Calculated properties

With PBE0-D3(BJ)//ωB97X-D3(BJ), we obtain for the product complex of the gas-phase silylation GaF3 + Si2H6 → Ga(SiH3)F2 + SiH3F (singlet) (remark: not checked against measurements) an enthalpy at 298 K relative to the separated reactants of -128.4 kJ/mol.

With PBE0-D3(BJ)//ωB97X-D3(BJ), we obtain for the reactant complex of the gas-phase reaction SiCl(CH3)3 + Si(OOH)(OSiH3)3 → Si(CH3)3(OOSi(OSiH3)3) + HCl (singlet; second reactant: a molecular model of a hydroperoxide; surface modeled: silica) (remark: not checked against measurements) an enthalpy at 298 K relative to the separated reactants of -32.3 kJ/mol.

With ωB97M-V//ωB97X-D3(BJ), we obtain for the reactant complex of the gas-phase oxidative addition Ir(Me-amd)(CO)2 + HCl → IrH(Me-amd)Cl(CO)2 (singlet; Me-amd: N,N'-dimethylacetamidinate) (remark: not checked against measurements) an enthalpy at 298 K relative to the separated reactants of -30.3 kJ/mol.

Calculations on the reactant complex of the gas-phase ligand exchange Rh(C2H4)2(acac) + Al(CH3)3 → Rh(C2H4)2(CH3) + Al(acac)(CH3)2 (singlet; acac: acetylacetonate) with PW6B95-D3(BJ)//ωB97X-D3(BJ) (remark: not checked against measurements) yield an enthalpy at 298 K relative to the separated reactants of -65.7 kJ/mol.

Calculations on an intermediate of the gas-phase ligand exchange TaBr5 + AlH3 → TaHBr4 + AlH2Br (singlet, with both the old and the new bonds) with r²SCAN-D4//ωB97X-D3(BJ) (remark: not checked against measurements) yield an enthalpy at 298 K relative to the separated reactants of -129.4 kJ/mol.

Calculations on the gas-phase complex formed between MoCl5 and Si(OH)2(OSiH3)2 before they react to yield Mo(OSi(OH)(OSiH3)2)Cl4 and HCl (doublet; second reactant: a molecular model of a geminal silanol; surface modeled: silica) with ωB97M-V//ωB97X-D3(BJ) (remark: not checked against measurements) yield an enthalpy at 298 K relative to the separated reactants of -72.0 kJ/mol.

Calculations on the reactant complex for gas-phase abstraction from TiCl4 by SiH3 to give TiCl3 and SiH3Cl (2S+1 = 2) with PBE0-D3(BJ)//ωB97X-D3(BJ) (remark: not checked against measurements) yield an enthalpy at 298 K relative to the separated reactants of -5.1 kJ/mol.

Calculations on the reactant complex of the gas-phase protolysis HfCl4 + N2H4 → Hf(NH2NH)Cl3 + HCl (singlet) with r²SCAN-D4//ωB97X-D3(BJ) (remark: not checked against measurements) yield an enthalpy at 298 K relative to the separated reactants of -108.2 kJ/mol.

With r²SCAN-D4//ωB97X-D3(BJ), we obtain for the reactant complex of the gas-phase protolysis Al(CH3CH(CH3)O)(CH3)2 + HCOOH → Al(HCOO)(CH3)2 + CH3CH(CH3)OH (total electron spin 0) (remark: not checked against measurements) an enthalpy at 298 K relative to the separated reactants of -43.4 kJ/mol.

Calculations on the reactant complex of the gas-phase ligand exchange Pt(CH3)3Cp + BH3 → PtH(CH3)2Cp + BH2CH3 (total electron spin 0) with r²SCAN-D4//ωB97X-D3(BJ) (remark: not checked against measurements) yield an enthalpy at 298 K relative to the separated reactants of -65.3 kJ/mol.

Calculations on the product complex of the gas-phase ligand exchange GeCl4 + AlH(CH3)2 → GeHCl3 + Al(CH3)2Cl (singlet) with ωB97M-V//ωB97X-D3(BJ) (remark: not checked against measurements) yield an enthalpy at 298 K relative to the separated reactants of -148.1 kJ/mol.

With PBE0-D3(BJ)//ωB97X-D3(BJ), we obtain for the exit-channel complex of the gas-phase MoO2I2 + SiH(CH3)3 → MoH(O)2I + SiI(CH3)3 ligand exchange (total electron spin 0) (remark: not checked against measurements) an enthalpy at 298 K relative to the separated reactants of 8.8 kJ/mol.

Calculations on the exit-channel complex of the gas-phase InCl3 + AlH(CH3)2 → InHCl2 + Al(CH3)2Cl ligand exchange (total electron spin 0) with r²SCAN-D4//ωB97X-D3(BJ) (remark: not checked against measurements) yield an enthalpy at 298 K relative to the separated reactants of -215.4 kJ/mol.

With PBE0-D3(BJ)//ωB97X-D3(BJ), we obtain for the reactant complex of the gas-phase oxidative addition Ir(acac) + HCl → IrH(acac)Cl (singlet; acac: acetylacetonate) (remark: not checked against measurements) an enthalpy at 298 K relative to the separated reactants of -90.7 kJ/mol.

Calculations on the pre-reactive complex in the gas-phase insertion reaction of NbF5 with SiF2 to give Nb(SiF3)F4 (total electron spin 0) with PW6B95-D3(BJ)//ωB97X-D3(BJ) (remark: not checked against measurements) yield an enthalpy at 298 K relative to the separated reactants of -50.5 kJ/mol.

With PBE0-D3(BJ)//ωB97X-D3(BJ), we obtain for the reactant complex of the gas-phase abstraction Ru(PhEt)(chd) + H → Ru(cyclo[CH2CHCHCHCHCH])(PhEt) + H2 (doublet; PhEt: ethylbenzene, chd: 1,3-cyclohexadiene) (remark: not checked against measurements) an enthalpy at 298 K relative to the separated reactants of -77.7 kJ/mol.